DFT results

[r2SCAN with HSE06 band edges] monoclinic zirconium dioxide in P21/c, Mn dopant on a Zr site (MnZr) (remark: such peaks were too low in GaN; this method missed its lab check on levels): PL peak position for radiative electron capture by the 0 charge state = 1.65 eV
[LAK on r2SCAN geometries] amorphous InGaZnO4 of low density (4.75 g/cm³), Zn atom (bonded to 4 O; 2.89 Å from the defect) at interstitial H (charge -1; as a hydroxyl; nearest metals Zn at 2.3 Å, In at 2.6 Å, In at 2.7 Å, In at 2.8 Å and Ga at 2.9 Å) (remark: such values missed their lab check; a learned potential made the glass; metals trap two of the electrons, and in HSE06 such forms are almost never as stable as charge +1; includes a lasting rearrangement of the glass): ⁶⁷Zn quadrupolar coupling constant C_Q = -18.6 MHz
[LAK on r2SCAN geometries] amorphous Ga-Zn oxide (Ga:Zn = 1:1), O atom (bonded to 2 Ga and 2 Zn; 2.64 Å from the defect) at an O vacancy (charge +2; the missing O was bonded to 1 Ga and 3 Zn; nearest metals Ga at 2.5 Å, Zn at 2.6 Å, Zn at 2.7 Å, Zn at 2.8 Å and Ga at 3.6 Å) (remark: such values missed their lab check; a learned potential made the glass; includes a lasting rearrangement of the glass): ¹⁷O quadrupolar coupling constant C_Q = -4.39 MHz
[PW6B95-D3(BJ)//ωB97X-D3(BJ)] the gas-phase protolysis MoOCl4 + CH3OH → MoO(CH3O)Cl3 + HCl (remark: the same calculation in ωB97M-V missed its lab check on activation energies): activation enthalpy ΔH‡ at 298 K for the singlet pathway from isolated reactants = 6.4 kJ mol⁻¹
[rev-vdW-DF2] SiH3SiH/TiSi2(021) adsorption system (C49 phase, Si outermost layer, axes ordered a < c < b): shortest adsorbate-surface Si-Si bond length = 2.38 Å, d_min(Si–Ti), adsorbate Si to surface Ti = 2.73 Å, d_min(H–Ti), adsorbate H to surface Ti = 1.86 Å, longest Si-H bond length in the adsorbate = 1.67 Å, length of the Si–Si bond in the adsorbed state = 2.42 Å
[ωB97M-V//ωB97X-D3(BJ)] gaseous BH3(py), name: trihydrido(pyridine)boron: proportion of C 2p character in the extra electron's orbital in the optimised anion structure = 70 %, proportion of N 2p character in the extra electron's orbital in the optimised anion structure = 24 %, rms radius of the added electron's orbital at the anion equilibrium geometry = 2.1 Å
[RPBE + transition-state theory with r2SCAN vibrations] Rh2Si in Pnma, Si interstitial (Si(i)) (remark: the same calculation in r2SCAN missed its lab check on diffusion in compounds): log10 of the defect diffusion coefficient along the b axis in cm²/s at 300 °C = -6.5
[ωB97M-V//ωB97X-D3(BJ)] gaseous ZnMe(OSiH3), name: methyl(siloxo)zinc (remark: not checked against measurements): first vertical ionization energy = 10.38 eV, IP_ad = 9.84 eV, adiabatic electron affinity EA_ad = 0.07 eV, VDE of the anion = 1.09 eV
[ωB97X-D3(BJ)] gaseous AlCpCl⁻, singlet, rearranged, anion of: chloro(cyclopentadienyl)aluminium: q_Hirshfeld(Al) = 0.03 e, q_Hirshfeld(Cl) = -0.43 e
[r2SCAN] Cu (copper) in Fm-3m, Mo on Cu's site at the coherent twin boundary on (111) (remark: this method missed its lab check): Δγ per 1% of sites (dilute random solution estimate) = 2.5 mJ/m²
[r2SCAN] C dangling bond (backed by three Si, a C adatom on the hollow site) near the interface of SiO2 on the polar faces of 4H-SiC (model 4), in a-SiO2 0.4 Å from interface 1, the Si-face 4H-SiC(0001)/a-SiO2 interface (remark: one site in one model; one charge is only metastable; the same calculation in HSE06 missed its lab check): position of the +1/0 charge transition level relative to the valence-band maximum of 4H-SiC = -0.18 eV
[transition-state theory with Eckart tunneling on ωB97M-V//ωB97X-D3(BJ)] Rh(acac)(CO) + SiH2Cl2 → Rh(SiH2Cl)(acac)Cl(CO) (gas-phase oxidative addition), acac: acetylacetonate (remark: this method missed its lab check on rates; in ωB97M-V at 300 °C it's limited by collisions, so only an upper bound; overstated, as the saddle lies below the reactants; may be far slower at low pressure): common logarithm of the limiting high-pressure reaction probability per collision at 100 °C = 0.0, common logarithm of the limiting high-pressure reaction probability per collision at 200 °C = 0.0, common logarithm of the limiting high-pressure reaction probability per collision at 300 °C = 0.0, common logarithm of the limiting high-pressure reaction probability per collision at 400 °C = -0.3
[one-shot HSE06 on r2SCAN+rVV10 orbitals and geometries] free-standing rock-salt (Fm-3m) MgO(100) slab with 8 cation layers, 1:1 replacement of oxygen by NH, 2 per side in a 35 Å² (2×2) cell (remark: not checked against measurements; sensitive to the arrangement of H; the k-mesh can miss a band edge): ionization energy averaged over both surfaces = 4.99 eV, mean electron affinity of the two faces = 1.00 eV, calculated Eg (counting any surface states) = 3.99 eV
[r2SCAN with spin–orbit coupling + Boltzmann transport with a constant relaxation time] Pt5TlSi in P4/mmm, r2SCAN structure (remark: the same calculation in r2SCAN missed its lab check on Hall coefficients for a constant mean free path): weak-field ordinary Hall coefficient at 295 K with the magnetic field along the a axis = 6.18 ×10⁻¹⁰ m³/C, normal Hall coefficient at 295 K in a weak magnetic field parallel to c (negative for n-type conduction) = 2.61 ×10⁻¹⁰ m³/C, ordinary RH at 295 K (low-field limit, directional average, negative if electron-like) = 4.99 ×10⁻¹⁰ m³/C
[PBEsol] Mo in Im-3m, randomly placed interstitial N atoms, 12.0 per 100 lattice sites: typical spacing from one nitrogen atom to the closest other nitrogen atom = 3.50 Å, typical nearest-neighbor distance from N to Mo = 1.97 Å, typical spacing from one molybdenum atom to the closest other molybdenum atom = 2.61 Å
[PBE0-D3(BJ)//ωB97X-D3(BJ)] gas-phase ion-pair formation e⁻ + BMe2(NH2) → BMe(NH2)⁺ + CH3⁻ + e⁻ (remark: not checked against measurements): thermochemical threshold Eth(0 K) = 10.53 eV
[transition-state theory on ωB97M-V//r2SCAN+rVV10] methyl-terminated amorphous SiO2 with residual OH (2.8 Si-CH3 and 1.4 OH per nm²), a model of SiOCH, reaction OH* + PhCOOH → C7H5O2* + H2O (PhCOOH = benzoic acid), 1.45 nm² surface unit cell, gas-phase pressure of 10 Pa (remark: r2SCAN+rVV10 missed its lab check on sticking probabilities; one patch of a glass that a learned potential made; the slab may have a lower form): Arrhenius activation energy at 250 °C, relative to the adsorbed state = 1.02 eV, log10 k_fwd (k_fwd in s⁻¹, adsorbed reactant) at 250 °C = 2.6, log kb (base 10, backward reaction, s⁻¹) at 250 °C = 4.2, log10 γ (γ = reaction probability per collision) at 250 °C = -7.6
[rev-vdW-DF2] SiI4 on Ru(0001) with every fcc hollow filled by H, coverage 0.99 per nm², reacted: split into SiI3 (on Ru) and I (on Ru), 1 I-Si bond opened (remark: not checked against measurements; other products may be lower): energy of reactive adsorption from the gas phase, negative for exothermic adsorption = -0.97 eV
[a collision-limit estimate on PBE0-D3(BJ)] the gas-phase reaction BiMe → Bi + Me (remark: not checked against measurements): log10(k∞,max/s⁻¹) at 200 °C = -2.9, log10(k∞,max/s⁻¹) at 300 °C = 0.3, log10(k∞,max/s⁻¹) at 400 °C = 2.6
[r2SCAN-D4//ωB97X-D3(BJ)] gas-phase DEA pathway of AlCl3(NH3) with AlCl3⁻ as the ionic fragment and NH3 as the neutral fragment (remark: not checked against measurements): thermochemical threshold Eth(0 K) = 0.13 eV
[scalar-relativistic r2SCAN] an isolated pair of neutral Zr and Hg atoms, lowest electronic state found, spin-unrestricted: mean-square total spin ⟨S²⟩ at a distance of 0.8 Å = 2.01, mean-square total spin ⟨S²⟩ at a distance of 0.9 Å = 2.01, mean-square total spin ⟨S²⟩ at a distance of 1 Å = 6.02, mean-square total spin ⟨S²⟩ at a distance of 1.1 Å = 6.02, mean-square total spin ⟨S²⟩ at a distance of 1.2 Å = 6.01, mean-square total spin ⟨S²⟩ at a distance of 1.3 Å = 6.01
[PBEsol] α-PbO2-type TiO2 with 2 N for O and 1 O vacancy in 16 formula units, relaxed to zero stress, lowest-energy configuration sampled (remark: the same calculation in r2SCAN+rVV10 missed its lab check; these methods wrongly put other TiO2 phases below rutile; the α-PbO2-type cell's phonons weren't tested): energy relative to rutile = -3.6 meV per formula unit
[r2SCAN+rVV10] clean Si-Co-Si trilayer-terminated CoSi2(111), surface Co atom (bonded to 7 Si, and to N of the adsorbate; 1.3 Å below the adsorbate-free surface's top heavy atom) beside intact adsorbed NO, surface coverage 0.91 nm⁻²: shortest Co-Si bond distance = 2.17 Å, maximum Co–Si bond length = 2.43 Å, distance from surface Co to the bonded N atom of the adsorbate = 1.93 Å
[LC-ωPBE-D3(BJ)/SMD//B3LYP-D4] the aqueous cleavage of the Si-N bond of Si(NH2)3-N(SiH3)2 (a cluster model of silicon nitride) by NH3, 3 further explicit waters, etchant at 1 mol/L, associative path (remark: this method missed its lab check): complexation free energy at 25 °C (reactant complex minus separated reactants) = 19.9 kJ mol⁻¹, first transition-state free energy with respect to infinitely separated reactants (silicon–oxygen bond formation and hydrogen transfer, 25 °C) = 89.2 kJ mol⁻¹, ΔG for forming the first intermediate, an adduct, from the separate reactants at 25 °C = 3.6 kJ mol⁻¹, Gibbs free energy of the second intermediate (adduct) relative to the separated reactants at 25 °C = 63.9 kJ mol⁻¹, relative Gibbs energy of TS3 (Si-N scission and H transfer, 25 °C, separated reactants = 0) = 118.8 kJ mol⁻¹, Gibbs free energy of the product complex relative to the separated reactants at 25 °C = 26.2 kJ mol⁻¹